- loss of one H atom from adsorbed SiH3Br to the Mo(110) surface, leaving SiH2Br* and H*: optB88-vdW//rev-vdW-DF2 (remark: not checked against measurements) reaction energy with each species adsorbed separately -0.42 eV
- F-43m SiGe with [B_Si] = 1.5×10²¹ cm⁻³ (6.25% of Si sites), ordered alloy, periodic array of neutral dopants, at the undoped r2SCAN lattice, no spin-orbit coupling: TASK on r²SCAN geometries (remark: not checked against measurements) dopant scattering strength for holes 0.36 eV from the band edge at scattering vector 0.80 Å⁻¹, as rms matrix element times cell volume 8 eV Å³
- O_i in amorphous InGaZnO4 with a low mass density of 5.24 g/cm³, at a site where it rests at charge 0 as a peroxide ion, with O bonded to Ga at 1.93 Å, Zn at 2.25 Å, In at 2.48 Å, and O bonded to Zn at 2.11 Å, In at 2.15 Å, Zn at 2.38 Å, Fermi level at the conduction band minimum, against ½O2: DD-PBE0 (remark: a learned potential made the glass; not checked against measurements, and a related check on crystals missed; a single hole may be bound too weakly; one site in one model; a lower form of another sort isn't counted) formation energy at charge -1 -0.59 eV
- Si4O5N2 on Si(001), Si atom (bonded to 1 H at 1.50 Å, 3 O at 1.73 to 1.76 Å and 1 N at 1.82 Å; bonded to the added H; 3.1 Å into the amorphous Si4O5N2 from the interface) at interstitial H (charge -1; 4.2 Å into the amorphous Si4O5N2 from the interface) in a stack: HSE06 ΔSCF (remark: atoms' shifts narrowly missed their lab check; one small model of the interface; the frozen core made Si's shifts 12% too large in test molecules) XPS binding-energy shift of Si 2p from the same atom's defect-free value -1.90 eV
- BCl3 adsorbed on germanium (100)-(2×1) terminated with one H per dimer atom, coverage 0.78 per nm², intact: RPBE-D3//r²SCAN+rVV10 (remark: not checked against measurements) adsorption energy E_ads (negative = exothermic) -0.32 eV
- Ga2O3 in the amorphous phase, O atom (bonded to 3 Ga at 1.86 to 1.91 Å) (the lower in coupling of 2 such), defect-free, quenched sample 2: r²SCAN with semicore states (remark: such values missed their lab check; a learned potential made the glass) ¹⁷O quadrupolar coupling constant C_Q 4.00 MHz
- interstitial B at the Σ7 (321)[-111] symmetric tilt grain boundary in CsCl-type NiAl, 3.26 solute atoms per nm²: PBEsol + Landauer transport (remark: the same calculation in r2SCAN missed its lab check on pure metals' clean boundaries; may not be converged) added area-specific resistance vs. the undoped boundary -0.062 fΩ m², resistance-area product 0.648 fΩ m², mean electron reflection probability 40.5 %, conductance per area from the Landauer formula 0.6252 ×10¹⁵ S/m²
- amorphous oxide with a metal composition of In:Ga:Zn = 1:1:2, O atom (bonded to 1 In, 1 Ga and 2 Zn at 1.87 to 2.17 Å), defect-free, quenched sample 2: r2SCAN meta-GGA (remark: such values missed their lab check; a learned potential made the glass; the sign means little, as η is near 1) ¹⁷O quadrupolar coupling constant C_Q 2.02 MHz, quadrupolar asymmetry parameter η_Q 0.97